## MoV2O8 (space group Cm)
r2SCAN+rVV10 results
hole mass (harmonic mean over directions): 2.626 m_e

## BiBa3Na3P2 (space group P-6)
DFT (PBEsol) results
hole mass (harmonic mean over directions): 0.225 m_e
shear modulus (Hill average): 19.99 GPa
Young's modulus (Hill average): 49.61 GPa
highest zone-centre vibration of the computed cell: 185.5 cm⁻¹
energy of mixing from NaBaP and NaBaBi in the P-62m structure: 27.62 meV/atom
Poisson's ratio (Hill average): 0.241

## WMoBa2O8 (space group I-4)
DFT (PBEsol) results
remark: doubtful
hole mass (harmonic mean over directions): 3.000 m_e

## Mg4Li4As3P (space group P-43m)
rev-vdW-DF2 results
hole mass (harmonic mean over directions): 0.302 m_e

## Cr3AlCd2S8 (space group R-3m)
WC results
remark: doubtful
hole mass (harmonic mean over directions): 2.054 m_e

## Ge2Hf3SiN8 (space group Pm)
DFT (PBEsol) results
remark: doubtful
hole mass (harmonic mean over directions): 1.447 m_e

## AlGaSc2O6 (space group R3)
DFT (PBEsol) results
remark: doubtful
hole mass (harmonic mean over directions): 1.146 m_e

## Hf3ZrO4S2Te2 (space group P1)
DFT (PBE) results
hole mass (harmonic mean over directions): 0.650 m_e

## MgCsBr3 (space group R-3m)
PBEsol+D3(BJ) results
hole mass (harmonic mean over directions): 1.020 m_e

## PtZnO2 (space group P4/nmm), sheet, 2 layers
LAK results
hole mass (harmonic mean over directions): 1.399 m_e

## WSSe (space group R3m), free-standing 2D crystal, thickness of 2 layers
DFT (LDA) results
hole mass (harmonic mean over directions): 1.042 m_e

## 2H-MoTe2 (space group P6_3/mmc)
DFT (r2SCAN) results
remark: doubtful
hole mass (harmonic mean over directions): 1.365 m_e

## ordered MoS1.5Se0.5 (space group Cm)
rev-vdW-DF2 results
hole mass (harmonic mean over directions): 0.818 m_e

## ordered Sc0.5In0.5N (space group Pmmn)
DFT (LDA) results
hole mass (harmonic mean over directions): 0.549 m_e

## Zr2SrBaO6 (space group Cmcm)
DFT (r2SCAN) results
remark: doubtful
hole mass (harmonic mean over directions): 2.076 m_e

## ordered AlAs0.75P0.25 (space group P-43m)
DFT (PBE) results
hole mass (harmonic mean over directions): 0.265 m_e

## Hf3Si3N8 (space group Imm2)
DFT (LDA) results
remark: doubtful
hole mass (harmonic mean over directions): 2.480 m_e

## HgCsSbSe2S (space group Cmc2_1)
DFT (LDA) results
hole mass (harmonic mean over directions): 0.468 m_e

## ordered GaTe0.5Se0.5 (space group P-3m1), free-standing 2D crystal, thickness of 3 layers
PBE+D4 results
hole mass (harmonic mean over directions): 1.246 m_e

## HgSc3NaSbAs3 (space group R3m)
DFT (PBE) results
remark: doubtful: the gap is so narrow that the bands may be inverted
hole mass (harmonic mean over directions): 0.583 m_e

## AlGa4PAs4 (space group Imm2)
DFT (PBEsol) results
hole mass (harmonic mean over directions): 0.138 m_e
shear modulus (Hill average): 44.04 GPa
Young's modulus (Hill average): 110.0 GPa
Poisson's ratio (Hill average): 0.249
Vickers hardness (empirical estimate): 6.650 GPa

## Si5C7 (space group P1)
SCAN results
hole mass (harmonic mean over directions): 0.361 m_e
energy of mixing from Si and C in the P43212 structure: 111.1 meV/atom

## Sb4SSe3Te2 (space group Cm)
r2SCAN+rVV10 results
hole mass (harmonic mean over directions): 0.546 m_e

## YNbO4 (space group P2/c)
DFT (PBE) results
hole mass (harmonic mean over directions): 1.742 m_e